{"compound": "O vacancy near the HfO2-on-Si(001) interface after H addition to the defect", "system": "6.5 Å into the amorphous HfO2 from interface 1, the upper (001) face of Si against HfO2", "method": "HSE06 hybrid DFT", "remark": "one site in one model; not checked against measurements", "H binding energy (positive if bound) relative to interstitial H 6.9 Å into amorphous HfO2, Fermi level at the CBM of Si [eV]": 1.80}